Simulation summary

formula  system  theory  remark  E_HOMO − E_HOMO(polar Pca2_1 film), anion-aligned [eV]  E_CBM − E_CBM(polar Pca21 film), aligned at the anions [eV]
Hf0.5Zr0.5O2:Ca (Pca2₁, 6.25% cation-site substitution, 3.12% of O sites vacant for charge balance)  clamped to the polar phase's (001) plane at 0% biaxial strain, in its own lowest orientation, one quasi-random Hf15Zr15Ca2O62 cell  HSE06 on r²SCAN+rVV10 geometries  not checked against measurements  0.00  0.00
Hf0.5Zr0.5O2:Sr (Pca2₁, 3.12% cation-site substitution, 1.56% of O sites vacant for charge balance)  clamped to the polar phase's (111) plane at -3% biaxial strain, in its own lowest orientation, one quasi-random Zr16Hf15SrO63 cell  HSE06 on r²SCAN+rVV10 geometries  not checked against measurements  0.00  -0.03